Calculated properties

compound	system	theory	remark	result
gas-phase proton-transfer reaction Ta(CH3)3Cl2 + PH3 → Ta(CH3)2(PH2)Cl2 + CH4	-	PW6B95-D3(BJ)//ωB97X-D3(BJ)	the same calculation in ωB97M-V missed its lab check on activation energies	ΔH‡(298 K) relative to separated reactants on the singlet surface 87.0 kJ mol⁻¹
the gas-phase protolysis Al(CH3CH(CH3)O)(CH3)I + HI → Al(CH3CH(CH3)O)I2 + CH4	-	CCSD(T)//ωB97X-D3(BJ)	the same calculation in ωB97M-V missed its lab check on activation energies; its basis overbinds saddles with such heavy atoms, so the barrier is probably too low	ΔH‡(298 K) relative to separated reactants on the singlet surface 29.5 kJ mol⁻¹
the gas-phase abstraction SiH3N(CH3)2 + O → SiH3N(CH2)(CH3) + OH	-	PW6B95-D3(BJ)//ωB97X-D3(BJ)	the same calculation in ωB97M-V missed its lab check on activation energies	activation enthalpy at 298 K relative to the separated reactants on the triplet surface -21.2 kJ mol⁻¹
the gas-phase abstraction Ru(cymene)(tmm) + F → Ru(cyclo[C(CH(CH3)2)CHCHC(CH2)CHCH])(tmm) + HF	cymene: p-cymene, tmm: trimethylenemethane	r²SCAN-D4//ωB97X-D3(BJ)	the same calculation in ωB97M-V missed its lab check on activation energies	Δ‡H at 298 K (doublet PES, referenced to separated reactants) -191.6 kJ mol⁻¹
insertion Nb(CH3)3Cl2(g) + SiF2(g) → Nb(SiF2CH3)(CH3)2Cl2(g)	-	ωB97M-V//ωB97X-D3(BJ)	this method missed its lab check on activation energies	ΔH‡(298 K) relative to separated reactants on the singlet surface -6.4 kJ mol⁻¹
the gas-phase ligand exchange Al(CH3)2Cl + BCl3 → Al(CH3)Cl2 + BCl2CH3	-	ωB97M-V//ωB97X-D3(BJ)	not checked against measurements	ΔH‡(298 K) relative to separated reactants on the singlet surface 8.8 kJ mol⁻¹
gas-phase proton-transfer reaction Al(CH3)I2 + HI → AlI3 + CH4	-	r²SCAN-D4//ωB97X-D3(BJ)	the same calculation in ωB97M-V missed its lab check on activation energies	ΔH‡(298 K) relative to separated reactants on the singlet surface 4.1 kJ mol⁻¹
the gas-phase protolysis SiH2I2 + (CH3)2NNH2 → SiH2INHN(CH3)2 + HI	-	ωB97M-V//ωB97X-D3(BJ)	this method missed its lab check on activation energies	ΔH‡(298 K) relative to separated reactants on the singlet surface 8.8 kJ mol⁻¹
the gas-phase ligand exchange GaF3 + SiCl(CH3)3 → GaClF2 + SiF(CH3)3	-	PBE0-D3(BJ)//ωB97X-D3(BJ)	not checked against measurements	ΔH‡(298 K) relative to separated reactants on the singlet surface -29.8 kJ mol⁻¹
gas-phase proton-transfer reaction SiBr3NH2 + NH3 → SiBr2(NH2)2 + HBr	-	CCSD(T)//ωB97X-D3(BJ)	the same calculation in ωB97M-V missed its lab check on activation energies; its basis overbinds saddles with such heavy atoms, so the barrier is probably too low	ΔH‡(298 K) relative to separated reactants on the singlet surface 18.6 kJ mol⁻¹
gas-phase reaction of dicarbonyl(cyclopentadienyl)ethylruthenium with CH3CH2OH to form Ru(CH3CH2O)(C2H5)(CO)2 and cyclopentadiene	-	PBE0-D3(BJ)//ωB97X-D3(BJ)	the same calculation in ωB97M-V missed its lab check on activation energies; the saddle lies below the separated products	ΔH‡(298 K) relative to separated reactants on the singlet surface 109.7 kJ mol⁻¹
gas-phase ligand exchange Al(CH3CH(CH3)O)(CH3)2 + GeH4 → AlH(CH3CH(CH3)O)(CH3) + GeH3CH3	-	ωB97M-V//ωB97X-D3(BJ)	not checked against measurements	ΔH‡(298 K) relative to separated reactants on the singlet surface 128.8 kJ mol⁻¹
the gas-phase protolysis Ni(Me-amd)2 + HCOOH → Ni(Me-amd)(HCOO) + HMe-amd	HMe-amd: N,N'-dimethylacetamidine, Me-amd: N,N'-dimethylacetamidinate	ωB97M-V//ωB97X-D3(BJ)	this method missed its lab check on activation energies; the saddle lies below the separated products; spin-contaminated	ΔH‡(298 K) relative to separated reactants on the singlet surface -40.7 kJ mol⁻¹
gas-phase abstraction MoO2(acac)2 + CH3 → MoO2(CH3C(O)CHC(CH2)O)(acac) + CH4	acac: acetylacetonate	ωB97M-V//ωB97X-D3(BJ)	this method missed its lab check on activation energies	Δ‡H at 298 K (doublet PES, referenced to separated reactants) 34.8 kJ mol⁻¹
the gas-phase oxidative addition RhCl3 + Cl2 → RhCl5	-	r²SCAN-D4//ωB97X-D3(BJ)	the same calculation in ωB97M-V missed its lab check on activation energies; a ground state's spin is unsure; spin-contaminated	ΔH‡(298 K) relative to separated reactants on the singlet surface -20.1 kJ mol⁻¹
gas-phase Ir(hfac)(CO)2 + NH3 oxidative addition yielding IrH(hfac)(NH2)(CO)2	hfac: hexafluoroacetylacetonate	PBE0-D3(BJ)//ωB97X-D3(BJ)	the same calculation in ωB97M-V missed its lab check on activation energies	ΔH‡(298 K) relative to separated reactants on the singlet surface 133.5 kJ mol⁻¹
gas-phase proton-transfer reaction BCl3 + PH3 → BCl2PH2 + HCl	-	PBE0-D3(BJ)//ωB97X-D3(BJ)	the same calculation in ωB97M-V missed its lab check on activation energies	ΔH‡(298 K) relative to separated reactants on the singlet surface 107.7 kJ mol⁻¹
the gas-phase protolysis W(OH)3Cl3 + H2O → W(OH)4Cl2 + HCl	-	PW6B95-D3(BJ)//ωB97X-D3(BJ)	the same calculation in ωB97M-V missed its lab check on activation energies; a lower saddle may exist	ΔH‡(298 K) relative to separated reactants on the singlet surface 54.4 kJ mol⁻¹
vapor-phase oxidative addition (OA) step CoH(PF3)3 + CH4 → CoH2(CH3)(PF3)3	-	r²SCAN-D4//ωB97X-D3(BJ)	the same calculation in ωB97M-V missed its lab check on activation energies	ΔH‡(298 K) relative to separated reactants on the singlet surface 18.0 kJ mol⁻¹
HfCl4 + GeH4 → HfHCl3 + GeH3Cl (gas-phase ligand exchange)	-	r²SCAN-D4//ωB97X-D3(BJ)	not checked against measurements	ΔH‡(298 K) relative to separated reactants on the singlet surface 140.9 kJ mol⁻¹
WO2Cl2 + SiH2Cl2 → WH(O)2Cl + SiHCl3 (gas-phase ligand exchange)	-	r²SCAN-D4//ωB97X-D3(BJ)	not checked against measurements	ΔH‡(298 K) relative to separated reactants on the singlet surface 97.7 kJ mol⁻¹
SiH2ClCH3 + Al(CH3)3 → SiH2(CH3)2 + Al(CH3)2Cl (gas-phase ligand exchange)	-	PBE0-D3(BJ)//ωB97X-D3(BJ)	not checked against measurements	ΔH‡(298 K) relative to separated reactants on the singlet surface 63.9 kJ mol⁻¹
the gas-phase abstraction SiH3N(CH3)2 + NH2 → SiH3N(CH2)(CH3) + NH3	-	CCSD(T)//ωB97X-D3(BJ)	the same calculation in ωB97M-V missed its lab check on activation energies	Δ‡H at 298 K (doublet PES, referenced to separated reactants) 20.4 kJ mol⁻¹
gas-phase protonolysis of CpRh(butadiene) by CH3CH2OH, giving Rh(CH2CHCHCH2)(CH3CH2O) and CpH	-	ωB97M-V//ωB97X-D3(BJ)	this method missed its lab check on activation energies; the saddle lies below the separated products	ΔH‡(298 K) relative to separated reactants on the singlet surface 135.1 kJ mol⁻¹
the gas-phase ligand exchange ZnH(C2H5) + SiH4 → ZnH2 + SiH3CH2CH3	-	PBE0-D3(BJ)//ωB97X-D3(BJ)	not checked against measurements	ΔH‡(298 K) relative to separated reactants on the singlet surface 116.1 kJ mol⁻¹
silyl-transfer reaction Ti(CH3)Cl3 + SiH2Cl2 → Ti(SiHCl2)Cl3 + CH4 in the gas phase	-	ωB97M-V//ωB97X-D3(BJ)	not checked against measurements	ΔH‡(298 K) relative to separated reactants on the singlet surface 116.1 kJ mol⁻¹
gas-phase proton-transfer reaction SiCl3OCH3 + CH3OH → SiCl2(OCH3)2 + HCl	-	PBE0-D3(BJ)//ωB97X-D3(BJ)	the same calculation in ωB97M-V missed its lab check on activation energies	ΔH‡(298 K) relative to separated reactants on the singlet surface 55.4 kJ mol⁻¹
gas-phase abstraction Rh(MeCp)(chd) + Br → Rh(cyclo[CH2CHCHCHCHCH])(MeCp) + HBr	chd: 1,3-cyclohexadiene	ωB97M-V//ωB97X-D3(BJ)	this method missed its lab check on activation energies	Δ‡H at 298 K (doublet PES, referenced to separated reactants) -9.2 kJ mol⁻¹
gas-phase protolysis MoHCp(CO)3 + CH3OH → MoH(CH3O)(CO)3 + CpH	-	r²SCAN-D4//ωB97X-D3(BJ) (ωB97X-V for some structures)	the same calculation in ωB97M-V missed its lab check on activation energies; the saddle lies below the separated products	ΔH‡(298 K) relative to separated reactants on the singlet surface 115.4 kJ mol⁻¹
gas-phase proton-transfer reaction W(OH)F5 + H2O → W(OH)2F4 + HF	-	CCSD(T)//ωB97X-D3(BJ)	the same calculation in ωB97M-V missed its lab check on activation energies; its basis overbinds saddles with such heavy atoms, so the barrier is probably too low	ΔH‡(298 K) relative to separated reactants on the singlet surface 55.6 kJ mol⁻¹
the gas-phase protolysis MoO2(OH)Br + H2O → MoO2(OH)2 + HBr	-	r²SCAN-D4//ωB97X-D3(BJ)	the same calculation in ωB97M-V missed its lab check on activation energies	ΔH‡(298 K) relative to separated reactants on the singlet surface 31.9 kJ mol⁻¹
gas-phase proton-transfer reaction NiCl2 + HBr → NiBrCl + HCl	-	ωB97M-V//ωB97X-D3(BJ)	this method missed its lab check on activation energies; the saddle lies below the separated products	activation enthalpy at 298 K relative to the separated reactants on the triplet surface -23.2 kJ mol⁻¹